DFT results

Within r²SCAN, a carbon substitutional adjacent to oxygen at an interstitial site in diamond-cubic Ge (space group Fd3̄m) (at the measured lattice, charge 0, Cs symmetry, atom: the defect's O, with 2 Ge as neighbours) is found to have a single-atom spring constant k_max along the stiffest direction with all other atoms clamped of 39.9 eV/Å², a second-largest eigenvalue of the single-atom Hessian (all other atoms frozen) of 6.41 eV/Å² and an on-site IFC (softest axis, other atoms fixed) of 0.76 eV/Å².
Mg on Zn's site next to Si on Zn's site in wurtzite ZnO (space group P63mc) (charge +2, Cs symmetry, atom: the defect's Mg, with 4 O as neighbours) was studied in r²SCAN (remark: further local modes may be missing), where its single-atom spring constant k_max along the stiffest direction with all other atoms clamped equals 15.1 eV/Å², its second-largest eigenvalue of the single-atom Hessian (all other atoms frozen) equals 14.1 eV/Å² and its on-site IFC (softest axis, other atoms fixed) equals 10.4 eV/Å².
Within r²SCAN, an aluminum substitutional on zinc adjacent to a nitrogen substitutional on tellurium in ZnTe (space group F4̄3m) (charge 0, C3v symmetry, atom: the defect's N, with 1 Al and 3 Zn as neighbours) (remark: further local modes may be missing) is found to have a single-atom spring constant k_max along the stiffest direction with all other atoms clamped of 17.0 eV/Å², a second-largest eigenvalue of the single-atom Hessian (all other atoms frozen) of 9.62 eV/Å² and an on-site IFC (softest axis, other atoms fixed) of 9.60 eV/Å².
A carbon antisite on the silicon site adjacent to a fluorine substitutional on carbon in 4H-SiC (space group P6₃mc) (4H polytype, charge +2, Cs symmetry, atom: the defect's F, with 2 Si as neighbours) was studied in r²SCAN, where its single-atom spring constant k_max along the stiffest direction with all other atoms clamped equals 6.66 eV/Å², its second-largest eigenvalue of the single-atom Hessian (all other atoms frozen) equals 4.76 eV/Å² and its on-site IFC (softest axis, other atoms fixed) equals 3.56 eV/Å².